{"compound": "AlCoGaSc", "space_group": "Cmc21", "method": "hybrid DFT (HSE06)", "volume [Å³/atom]": 15}
{"compound": "AlPtZr", "space_group": "P-62m", "system": "-3% uniaxial deformation along [1-100], cell otherwise fixed", "method": "hybrid DFT (HSE06)", "calculated band gap [eV]": 0.0}
{"compound": "AsCeSb", "space_group": "P4/nmm", "method": "PET-OMat-S (machine-learned potential)", "bulk modulus [GPa]": 71}
{"compound": "Ag4ScSn", "space_group": "F-43m", "method": "DFT (LDA)", "calculated band gap [eV]": 0.0}
{"compound": "Sc6Te2S", "space_group": "C2/m", "method": "DFT-PBEsol", "density of states within about 0.2 eV of the Fermi level [states/eV per atom]": 0.796}
{"compound": "AgNb6Ni", "space_group": "Pm-3", "method": "SevenNet-l3i5 (machine-learned potential)", "longitudinal speed of sound in a polycrystal [km/s]": 5.352, "transverse speed of sound in a polycrystal [km/s]": 2.356, "elastic Debye temperature [K]": 305.4}
{"compound": "Ne", "space_group": "Im-3m", "method": "WC", "remark": "doubtful", "hole mass (harmonic mean over directions) [m_e]": 5.728}
{"compound": "C4Cr4Mo2NbZr", "space_group": "I4mm", "system": "2.5 GPa", "method": "HISS", "calculated band gap [eV]": 0.0}